Calculated properties

hydroxylated monoclinic ZrO$_{2}$ ($\bar{1}$11) facet with 4.5 μ-OH groups per nm², Zr atom (in C4H13N2OZr; bonded to 2 N and O, and to 2 O of the surface) of the adsorbed product of the step O-Zr(NMe2)3* + H2O → O-Zr(NMe2)2(OH)* + HNMe2 (earlier: Zr(NMe2)4 binds at O-H and loses NMe2 as HNMe2), adsorption density 0.75 nm⁻² by PBEsol ΔSCF on r²SCAN+rVV10 geometries (remark: its lab check passed, but had no case like this; the product may have lower forms; less sure for a transition metal in a compound) → E$_{B}$(Zr 3d5/2) − E$_{B}$(substrate Zr 3d5/2) -0.50 eV